Simulation summary

crystal; symmetry; method; remark; static relative permittivity
Sr(NH2)2; I41/amd; DFT (r2SCAN); has imaginary modes; 7.4
AlH₃; #167; DFT (r2SCAN); -; 10.1
Ca2ScWO6; P21/c; r2SCAN+U and HSE06; -; 25.0
SrVO₂(PO₄); #14; DFT (r2SCAN); -; 12.4